ZrWS3Se in P3m1, Fe incorporated on the W sublattice (Fe_W), substituted fraction x = 1/4 / rev-vdW-DF2 / lattice constant a 3.390 Å / lattice constant c 12.34 Å / mean distance from the doped site to its 6 nearest neighbours 2.399 Å / change in volume per atom -0.525 %